The neutral Li interstitial (Liᵢ) in Sn₄Ge₃ (P1) (28-atom cell, Ge-rich) was studied in r2SCAN+D3(BJ), where its formation energy equals -0.34 eV.
Within r²SCAN, a neutral P-on-Zn antisite in AcZn2PN4 (I-42m) (32-atom cell, from the pure elements) is found to have a formation energy of 2.50 eV.
Within DFT-LDA, a neutral Cu-on-Ti antisite in Ti3Cu4Ge2 (P31m) (27-atom cell, from the pure elements) (remark: doubtful: it includes the strain energy of another functional's geometry) is found to have a formation energy of 2.05 eV.
Within HSE, the neutral Li interstitial (Liᵢ) in CaScCuSe₃ (P2₁/m) (24-atom cell, from the pure elements) (remark: doubtful: it includes the strain energy of another functional's geometry) is found to have a formation energy of -0.34 eV.
Within r²SCAN, a neutral Cd vacancy (site 4 of 5) in Cd5HgS4Se2 (P3m1) (36-atom cell, from the pure elements) is found to have a formation energy of 4.46 eV.
Within r2SCAN+D3(BJ)-ATM, a neutral Ti-site vacancy (V_Ti) (12-fold site) in Ti₄N (Pm3̄m) (35-atom cell, N-rich) is found to have a formation energy of 1.43 eV.
Within r²SCAN, a neutral In-site vacancy (V_In) in In₄Ga₃AlSe₈ (P4̄2m) (32-atom cell, from the pure elements) (remark: doubtful: a reported test of magnetic order or of stability may not show what is said of it) is found to have a formation energy of 1.28 eV.
A neutral native Nb interstitial (Nbᵢ) in Nb₂MoSe₆ (P1̄) (36-atom cell, from the pure elements) was studied in r2SCAN+D3(BJ), where its formation energy equals -0.06 eV.
A neutral C-site vacancy (V_C) (site 1 of 3) in Nb₆C₅N (P3̄1m) (36-atom cell, from the pure elements) was studied in MS2 (remark: doubtful: it includes the strain energy of another functional's geometry), where its formation energy equals 0.10 eV.
Within rev-vdW-DF2, a neutral Pt-site vacancy (V_Pt) in YPtPdIn (P3̄m1) (32-atom cell, from the pure elements) (remark: doubtful: it includes the strain energy of another functional's geometry) is found to have a formation energy of 1.87 eV.
Within r²SCAN, a neutral La-site vacancy (V_La) in LaYCN₂O₂ (P3m1) (28-atom cell, from the pure elements) is found to have a formation energy of 12.89 eV.
Within HSE, a neutral Sn vacancy in Sr6SiSn2 (P31m) (27-atom cell, from the pure elements) (remark: doubtful: it includes the strain energy of another functional's geometry) is found to have a formation energy of 2.85 eV.
The neutral H interstitial (Hᵢ) in NaSrVF₆ (P312) (27-atom cell, from the pure elements) was studied in r2SCAN+D3(BJ)-ATM, where its formation energy equals 1.93 eV.
Within PET-OMat-S (machine-learned potential), the neutral B interstitial (Bᵢ) in MoRu₃Ni₄ (Cm) (24-atom cell, from the pure elements) is found to have a formation energy of 0.42 eV.
A neutral Sr-site vacancy (V_Sr) (next to 12 Al and 4 Sr) in ordered Sr₀.₇₅Ca₀.₂₅Al₂ (P3m1) (36-atom cell, from the pure elements) was studied in GGA-PBEsol, where its formation energy equals 1.93 eV.
A neutral Ge-on-Se antisite (Ge_Se) (site 1 of 7) in Sn₂Ge₂SSe₇ (P3m1) (36-atom cell, from the pure elements) was studied in PBEsol+D3(BJ) (remark: doubtful: it includes the strain energy of another functional's geometry), where its formation energy equals 0.39 eV.
A neutral Ir-site vacancy (V_Ir) (site 1 of 5) in ScHf₃Ir₁₂ (P4/mmm) (32-atom cell, from the pure elements) was studied in HSE (remark: doubtful: it includes the strain energy of another functional's geometry), where its formation energy equals 3.10 eV.
Within r2SCAN+D3(BJ), the neutral Li interstitial (Liᵢ) in Ba₄Bi₂O (P2₁/m) (28-atom cell, from the pure elements) (remark: doubtful) is found to have a formation energy of 0.62 eV.
A neutral Se-on-Bi antisite (Se_Bi) in beta-KP₂BiSe₆ (40-atom cell, from the pure elements) was studied in MS1 (remark: doubtful: it includes the strain energy of another functional's geometry), where its formation energy equals 2.16 eV.
A neutral Te-site vacancy (V_Te) (next to 1 Hf and 2 Ta) in HfTaSe₂Te₂ (P1̄) (24-atom cell, from the pure elements) was studied in PET-MAD-S 1.6 (machine-learned potential) (remark: doubtful: it includes the strain energy of another functional's geometry), where its formation energy equals 2.21 eV.
Within PET-MAD-S 1.6 (machine-learned potential), a neutral Ta-site vacancy (V_Ta) in TaRhZn₂ (P4mm) (32-atom cell, from the pure elements) is found to have a formation energy of 1.68 eV.
A neutral H interstitial in Sc6ZnBi2 (P-62m) (27-atom cell, from the pure elements) was studied in r²SCAN, where its formation energy equals -1.01 eV.
Within PET-MAD-S 1.6 (machine-learned potential), a neutral Zn vacancy (7-fold site) in Y2PtZn5 (P21/m) (32-atom cell, from the pure elements) is found to have a formation energy of 1.46 eV.
Within r²SCAN, a neutral Hf-site vacancy (V_Hf) (next to 6 C) in Hf₄BC₃ (Pm3̄m) (32-atom cell, from the pure elements) is found to have a formation energy of 10.13 eV.